Computed values

Q: What does hybrid DFT (HSE06) give for cuprous sulfate (Cu2SO4) in P-421c, #114?
A: The theoretical bandgap is 3.32 eV.